First-principles data

harmonic transition-state theory on optB88-vdW//rev-vdW-DF2 gives the elementary step BH3* → BH2* + H* on (CH3)3CN-covered Mo(321) with 3.0 preadsorbed (CH3)3CN per nm² (1.67 nm² surface supercell) (remark: the same calculation in rev-vdW-DF2 missed its lab check on clean surfaces' barriers; the layer has a lower arrangement that the search missed; counts from the reactant's rearranged layer; the search may have missed a lower arrangement of the layer; any barrier to entering the layer is left out) a log₁₀ of the reaction probability per gas-surface collision at 300 °C, without blocking by the layer of 0.0. harmonic transition-state theory on RPBE//rev-vdW-DF2 predicts that CH3OH* decomposition to CH3O* + H* over Ru(10-15) in the presence of coadsorbed ethylcyclopentadienyl (EtCp) at 1.8 nm⁻² (1.69 nm² surface supercell) (remark: any barrier to entering the layer is left out) has a log₁₀ of the reaction probability per gas-surface collision at 300 °C, without blocking by the layer of -6.4. harmonic transition-state theory on RPBE//rev-vdW-DF2 predicts that the reaction Ir(MeCp)(chd)* → Ir(cyclo[C(CH2)CHCHCHCH])(chd)* + H* on Ir(111) precovered with 5.6 CO per nm² (1.61 nm² cell, chd: 1,3-cyclohexadiene) (remark: any barrier to entering the layer is left out; may be too fast, as any rise to the separated fragments isn't counted) has a log₁₀ of the reaction probability per gas-surface collision at 300 °C, without blocking by the layer of -21.0. harmonic transition-state theory on optB88-vdW//rev-vdW-DF2 predicts that the reaction Rh(C2H4)2(acac)* → Rh(CH3C(O)CHC(CH2)O)(C2H4)2* + H* on Rh(211) precovered with 5.6 Al per nm² (1.78 nm² cell, acac: acetylacetonate) (remark: the same calculation in rev-vdW-DF2 missed its lab check on clean surfaces' barriers; may be too fast, as any rise to the separated fragments isn't counted) has a log₁₀ of the surface reaction probability per collision from the gas phase at 300 °C of 0.0.